Simulation summary

We ran LDA on Hg5S3Se2 (R3m) and found that its volume is 26.1 Å³/atom.
When Co3NiCu3Hg (P-6m2) is calculated with PBE, the density of states within about 0.2 eV of the Fermi level is 0.878 states/eV per atom, the spin polarisation near the Fermi level is -57.87 % and the largest spin moment on one atom is 1.541 μB.
When C1 Hf2 N2 V1 (Imm2) (-1.5% (010) biaxial strain) is calculated with r²SCAN (remark: not the ground state; doubtful), the volume is 10.7 Å³/atom.
When MgHg5S6 (Cm) is calculated with r²SCAN, the hole mass (harmonic mean over directions) is 0.165 m_e.
When Y2MoCrO7 (Imma) is calculated with PBE+U, the lattice constant a is 7.202 Å, the lattice constant b is 7.293 Å and the lattice constant c is 10.22 Å.
We ran PET-OMAD-S (machine-learned potential) on Bi1 Hf2 K1 O6 (Amm2) (+1.6% (001) biaxial strain) and found that its volume is 14.2 Å³/atom.
When S3 Se1 Te1 Zn5 (R3m) is calculated with MACE-MPA-0 (machine-learned potential) (remark: without LO-TO splitting), the top optical phonon is 303 cm-1.
When K2MnF4 (potassium tetrafluoromanganate(II)) (I4/mmm) (+1% biaxial strain in (001), no Poisson relaxation) is calculated with SevenNet-l3i5+D3(BJ) (machine-learned potential), the energy relative to the unstrained cell is 1.050 meV/atom and the mean in-plane stress, positive in tension is 0.962 GPa.
When Mg2 P4 Si1 Sn1 (I-4) is calculated with SevenNet-0 (machine-learned potential), the elastic constant C44 is 30.79 GPa.
We ran LDA on C2 Hf1 Si1 (P3m1) and found that its hole mass (harmonic mean over directions) is 0.812 m_e.
When Na1 Nb1 S2 (P6_3/mmc) is calculated with PBE, the bulk modulus is 77 GPa.
We ran PBE on Sb1 Te4 Y1 (P-6m2) (under an applied pressure of 4.5 GPa) and found that its change in volume is -11.26 %.
When Mo3Ir (Pm-3n) is calculated with PBEsol, the volume is 15.1 Å³/atom.
We ran r²SCAN on double perovskite Ba2CoMoO6 and found that its density is 6.673 g/cm³, its mean distance to the nearest neighbour is 2.135 Å, its lattice constant a is 8.057 Å and its mean distance from the Co site to its 6 nearest neighbours is 2.091 Å. In experiments on Ba2CoMoO6 (Fm-3m), a = 8.086 Å.
When RuNiSi4 (R-3m) is calculated with SevenNet-l3i5 (machine-learned potential), the volume is 14.3 Å³/atom.
We ran PBE on Ge1 Pt2 Si1 (P2_1/m) and found that its lattice constant a is 5.734 Å, its lattice constant b is 3.686 Å, its lattice constant c is 6.114 Å, its density is 12.62 g/cm³, its mean distance to the nearest neighbour is 2.459 Å and its β of the conventional cell is 90.34 °.